Computed values

Crystal, Case, Functional, Remark, Electron barrier (interface that the polarization points away from) [eV], Electron barrier (interface that the polarization points toward) [eV], Hole barrier (interface that the polarization points away from) [eV], Hole barrier (interface that the polarization points toward) [eV]
a shorted capacitor of polar (Pca21) Hf0.5Zr0.5O2 (111) between Ir(111) electrodes, "6 cation planes thick, ordered alloy, fcc Ir strained to fit the film, abrupt single-domain model, polarization counted from cubic fluorite, with 1 O removed for each outermost cation at its top interface, polarized away from the top interface", LDA on r2SCAN+rVV10 geometries, the same calculation in HSE06 missed its lab check, 1.34, 1.83, 2.62, 2.14
a shorted capacitor of polar (Pca21) Hf0.5Zr0.5O2 (001) between O-ended IrO2(100) electrodes, "8 cation planes thick, ordered alloy, rutile IrO2 strained to fit the film, abrupt single-domain model, polarization counted from cubic fluorite, with 1/2 O added for each outermost cation at its top interface, polarized toward the top interface", RPBE on r2SCAN+rVV10 geometries, the same calculation in HSE06 missed its lab check; an electrode reconstructed, 3.32, 4.01, 0.88, 0.19
a shorted capacitor of polar (Pca21) Hf0.5Zr0.5O2 (001) between Ti-ended TiN(111) electrodes, "8 cation planes thick, ordered alloy, rock-salt TiN strained to fit the film, abrupt single-domain model, polarization counted from cubic fluorite, with Zr in place of all the outermost cations at its top interface, polarized toward the top interface", r2SCAN+rVV10, the same calculation in HSE06 missed its lab check; electrons in the film probably pin an interface's barrier, 0.85, 0.34, 3.75, 4.25
wurtzite-phase Al0.67Sc0.33N(0001) layer between two platinum (111) contacts held at the same potential, "film 8 cation layers thick, zigzag-chain ordering of the rarer cation, fcc Pt coherently strained to the film, abrupt monodomain model, top electrode's interface-facing metal layer fully substituted by Mo, P pointing toward the bottom interface", RPBE on r2SCAN+rVV10 geometries, the same calculation in HSE06 missed its lab check; an electrode reconstructed, 0.68, 2.05, 2.40, 1.02
short-circuited CoSi2(001)/Hf0.5Zr0.5O2(001)/CoSi2(001) capacitor with a ferroelectric Pca2_1 film and Si-terminated electrodes, "8 cation planes thick, ordered alloy, fluorite-type CoSi2 strained to fit the film, abrupt single-domain model, polarization counted from cubic fluorite, with 1/2 H added for each outermost cation at its top interface, polarized away from the top interface", TASK on r2SCAN+rVV10 geometries, the same calculation in HSE06 missed its lab check; the electrode is strained by up to 5.1%, 1.76, 1.90, 3.55, 3.41
(111)-oriented polar orthorhombic Hf0.5Zr0.5O2 (space group Pca2_1) between short-circuited (0001)-oriented ruthenium electrodes, "6 cation planes thick, ordered alloy, hcp Ru strained to fit the film, abrupt single-domain model, polarization counted from cubic fluorite, with Zr in place of all the outermost cations at its top interface, polarized away from the top interface", PBEsol with a finer k-mesh on r2SCAN+rVV10 geometries, the same calculation in HSE06 missed its lab check, 1.57, 1.73, 2.45, 2.29
(001)-oriented polar orthorhombic Hf0.5Zr0.5O2 (space group Pca2_1) between short-circuited (110)-oriented molybdenum electrodes, "8 cation planes thick, ordered alloy, bcc Mo strained to fit the film, abrupt single-domain model, polarization relative to cubic fluorite, Nb replacing the metal in the top electrode's first plane, P pointing toward the top interface", PBEsol with a finer k-mesh on r2SCAN+rVV10 geometries, the same calculation in HSE06 missed its lab check, 1.34, 1.00, 2.71, 3.05
short-circuited MoN(0001)/GaN(0001)/MoN(0001) capacitor with a wurtzite film and Mo-terminated electrodes, "8 cation planes thick, NiAs-type MoN strained to fit the film, single domain", self-consistent HSE06 on r2SCAN+rVV10 geometries, "the same calculation in HSE06 missed its lab check; an interface reacted; a band edge is near the Fermi level in r2SCAN+rVV10, so carriers may spill into the film; in GaN, electron barriers came out too high and hole barriers too low; a hybrid is unreliable in the metal", 0.24, 0.93, 3.00, 2.30
a shorted capacitor of wurtzite AlN (0001) between Pt(111) electrodes, "8 cation planes thick, fcc Pt strained to fit the film, abrupt single-domain model, with 1/3 H added for each outermost cation at its top interface, polarized toward the top interface", PBEsol with a finer k-mesh on r2SCAN+rVV10 geometries, the same calculation in HSE06 missed its lab check; an electrode reconstructed, 2.99, 2.85, 1.22, 1.36
a shorted capacitor of wurtzite Al0.67Sc0.33N (0001) between Mo(110) electrodes, "8 cation planes thick, ordered alloy with zigzag chains of the rarer cation, bcc Mo strained to fit the film, abrupt single-domain model, with W in place of the metal of the electrode's first plane at its top interface, polarized away from the top interface", PBEsol with a finer k-mesh on r2SCAN+rVV10 geometries, the same calculation in HSE06 missed its lab check, 0.77, 1.16, 2.08, 1.69
shorted capacitor of wurtzite Al0.67Sc0.33N (0001) on Pt(111) and under Nb-ended NbN(111), "8 cation planes thick, ordered alloy with zigzag chains of the rarer cation, fcc Pt and rock-salt NbN strained to fit the film, abrupt single-domain model, polarized away from the top interface", TASK on r2SCAN+rVV10 geometries, the same calculation in HSE06 missed its lab check; the top electrode is strained by up to 5.0%, 1.54, 2.75, 2.47, 1.26
a shorted capacitor of wurtzite Al0.67Sc0.33N (0001) between Ti-ended TiN(111) electrodes, "8 cation planes thick, ordered alloy with zigzag chains of the rarer cation, rock-salt TiN strained to fit the film, abrupt single-domain model, with Sc in place of all the outermost cations at its top interface, polarized toward the top interface", r2SCAN+rVV10, the same calculation in HSE06 missed its lab check; the electrode is strained by up to 5.6%, 0.57, 1.47, 2.74, 1.84